First-principles data

a-HfO2 with 6.7 OH per nm², modified by swapping OH for Cl at 6.7 per nm², recoil ejection of HfCl from the surface, E_recoil = 15.26 eV applied to HfCl as a whole, directed along the outward surface normal, 2 Hf-O and 3 Hf-Cl surface bonds, Hf 2.37 Å below the topmost atom, 1.19 nm² cell, 0 K, single trajectory
functional: r2SCAN molecular dynamics
remark: a learned potential made the glass
angle of its flight from the normal (as the HfCl2O comes clear): 22 degrees
kinetic energy of its lateral motion (as the HfCl2O comes clear): 0.24 eV
kinetic energy of its rotation and vibration (as the HfCl2O comes clear): 0.43 eV
kinetic energy of the slab (as the HfCl2O comes clear): 2.64 eV
largest displacement in the slab (as the HfCl2O comes clear): 1.11 Å